With DFT (PBEsol), we obtain for BaHfS3 (space group Pnma) (temperature: 100) a largest principal value of the PBEsol BTE lattice thermal conductivity tensor at 100 K of 5.24 W/(m K), an average κ_L at 100 K without isotope scattering (PBEsol, phonon BTE) of 4.97 W/(m K), a 4ph share of the total scattering rate of heat-carrying phonons in a PBEsol phonon BTE calculation at 100 K of 2.8 %, a Λ_50 (PBEsol phonon BTE, 100 K) of 35.0 nm, a lattice thermal conductivity along the a axis at 100 K from the Boltzmann transport equation with the PBEsol functional of 5.17 W/(m K) and a lattice thermal conductivity along the b axis at 100 K from the Boltzmann transport equation with PBEsol of 5.24 W/(m K).